DFT results

When the complex formed by Ca on the Al site and Zr on the Al site in wurtzite AlN (charge +1, spin 1/2, about C1 symmetry, nucleus: N with 4 Al at 1.85 to 1.90 Å, 2.76 Å from the atom with the most spin) is calculated with r²SCAN on HSE06 geometries (remark: in a test radical the isotropic part was over 25% off the all-electron value), the isotropic ¹⁴N hfcc is 5.58 MHz and the ¹⁴N anisotropic hyperfine constant b (A∥ = a + 2b) is 4.15 MHz.